orthorhombic NiYb<sub>2</sub>BaO<sub>5</sub>(100) surface (space group Immm), t<sub>film</sub> = 5.5 Å; optPBE-vdW (remark: doubtful: the cells may be in different spin or electronic states, so their differences needn't come from the stated change; 4f moments left out); magnetic moment: 0.15 μ_B/atom
MoBiO4 (space group Pnc2); GGA-PBEsol; magnetic moment: 0.17 μ_B/atom
Cr6Rh5Pt (space group Immm), (001) surface, 5.6 Å film; v2-sregTM (remark: doubtful: the cells may be in different spin or electronic states, so their differences needn't come from the stated change); magnetic moment: 0.57 μ_B/atom
monoclinic FeAsO<sub>4</sub> (space group P2<sub>1</sub>/c); OFR2 (remark: not the ground state); magnetic moment: 0.83 μ_B/atom
tetragonal CuPt<sub>3</sub>Co<sub>2</sub> (space group P4/mmm); HSE06 hybrid DFT; magnetic moment: 0.89 μ_B/atom
K3CrH6 (space group Fm-3m), (110) surface, 5.9 Å film; r2SCAN meta-GGA; magnetic moment: 0.30 μ_B/atom
hexagonal Mn<sub>3</sub>BaAs<sub>3</sub> (space group P6<sub>3</sub>/m); HSE06 hybrid DFT; magnetic moment: 1.35 μ_B/atom
rhombohedral CuAcF<sub>6</sub>(11-20) surface (space group R-3m), t<sub>film</sub> = 7.1 Å; vdW-DF2; magnetic moment: 0.25 μ_B/atom